| Crystal | Space group | Case | Functional | Remark | Result |
|---|---|---|---|---|---|
| LaPt₄In | F4̄3m, no. 216 | DFT-r2SCAN optimised crystal structure | LAK + Boltzmann transport with a constant mean free path | the same calculation in r2SCAN missed its lab check; the mean Hall coefficient's sign depends on the scattering that is assumed | weak-field ordinary Hall coefficient at 295 K -0.801 ×10⁻¹⁰ m³/C |
| hexagonal CuS | - | DFT-r2SCAN optimised crystal structure | PBEsol + Boltzmann transport with a constant mean free path | the same calculation in r2SCAN missed its lab check; so anisotropic that a polycrystal's value can lie far from the mean | ordinary RH (B ∥ a, B → 0, 295 K) 3.93 ×10⁻¹⁰ m³/C; low-field ordinary Hall coeff. (295 K, B ∥ c, n-type negative) 6.53 ×10⁻¹⁰ m³/C; ordinary Hall effect (OHE) coefficient averaged over orientations at 295 K (weak field, negative for electrons) 4.80 ×10⁻¹⁰ m³/C |
| LiMgPdSn | F4̄3m, no. 216 | - | PBEsol + Boltzmann transport with electron-phonon scattering | the same calculation in r2SCAN missed its lab check on Hall coefficients for a constant mean free path | weak-field ordinary Hall coefficient at 295 K 2.03 ×10⁻¹⁰ m³/C; phonon-limited μH(295 K) 26 cm² V⁻¹ s⁻¹ |
| AuPb₃ | I4̄2m, no. 121 | DFT-r2SCAN optimised crystal structure | r2SCAN + Boltzmann transport with a constant mean free path | this method missed its lab check; a component's sign depends on the scattering that is assumed; the bands' parts of the mean Hall coefficient nearly cancel, so unequal scattering could change even its sign | ordinary RH (B ∥ a, B → 0, 295 K) 1.08 ×10⁻¹⁰ m³/C; low-field ordinary Hall coeff. (295 K, B ∥ c, n-type negative) -0.456 ×10⁻¹⁰ m³/C; ordinary Hall effect (OHE) coefficient averaged over orientations at 295 K (weak field, negative for electrons) 0.571 ×10⁻¹⁰ m³/C |
| YIrGe₂ | Immm, no. 71 | r2SCAN-relaxed structure, a < b < c | PBEsol + Boltzmann transport with a constant relaxation time | the same calculation in r2SCAN missed its lab check on Hall coefficients for a constant mean free path; so anisotropic that a polycrystal's value can lie far from the mean | ordinary RH (B ∥ a, B → 0, 295 K) -20.4 ×10⁻¹⁰ m³/C; ordinary low-field Hall coefficient RH for B ∥ b at 295 K (negative for electrons) 5.11 ×10⁻¹⁰ m³/C; low-field ordinary Hall coeff. (295 K, B ∥ c, n-type negative) 2.48 ×10⁻¹⁰ m³/C; ordinary Hall effect (OHE) coefficient averaged over orientations at 295 K (weak field, negative for electrons) -4.26 ×10⁻¹⁰ m³/C |
| HfNiGe | Pnma | r2SCAN structure, axes b < a < c | r2SCAN + Boltzmann transport with a constant relaxation time | this method missed its lab check on Hall coefficients for a constant mean free path; so anisotropic that a polycrystal's value can lie far from the mean | ordinary RH (B ∥ a, B → 0, 295 K) -158 ×10⁻¹⁰ m³/C; ordinary low-field Hall coefficient RH for B ∥ b at 295 K (negative for electrons) 31.6 ×10⁻¹⁰ m³/C; low-field ordinary Hall coeff. (295 K, B ∥ c, n-type negative) 111 ×10⁻¹⁰ m³/C; ordinary Hall effect (OHE) coefficient averaged over orientations at 295 K (weak field, negative for electrons) -5.00 ×10⁻¹⁰ m³/C |
| hexagonal HfB₂ | - | - | RPBE + Boltzmann transport with electron-phonon scattering | the same calculation in r2SCAN missed its lab check on Hall coefficients for a constant mean free path | ordinary RH (B ∥ a, B → 0, 295 K) -21.1 ×10⁻¹⁰ m³/C; low-field ordinary Hall coeff. (295 K, B ∥ c, n-type negative) -11.8 ×10⁻¹⁰ m³/C; ordinary Hall effect (OHE) coefficient averaged over orientations at 295 K (weak field, negative for electrons) -18.0 ×10⁻¹⁰ m³/C; lattice-scattering-limited Hall mobility at 295 K based on averages over directions 350 cm² V⁻¹ s⁻¹ |
| Zr2Ga3 | Fdd2 | r2SCAN structure, axes c < a < b | LAK + Boltzmann transport with a constant relaxation time | the same calculation in r2SCAN missed its lab check on Hall coefficients for a constant mean free path | ordinary RH (B ∥ a, B → 0, 295 K) 1.81 ×10⁻¹⁰ m³/C; ordinary low-field Hall coefficient RH for B ∥ b at 295 K (negative for electrons) 0.560 ×10⁻¹⁰ m³/C; low-field ordinary Hall coeff. (295 K, B ∥ c, n-type negative) 5.66 ×10⁻¹⁰ m³/C; ordinary Hall effect (OHE) coefficient averaged over orientations at 295 K (weak field, negative for electrons) 2.68 ×10⁻¹⁰ m³/C |